DFT results

Crystal	System	Theory	Monoclinic β angle [deg]	Volume per cation [Å^3]
P21/c ZrO2 with 6.25% of the cations replaced by Na, charge-balanced by O vacancies at 4.69% site concentration	relaxed lattice parameters and positions (zero stress), one Zr30Na2O61 SQS, no configurational averaging	r²SCAN+rVV10	99.1	35.27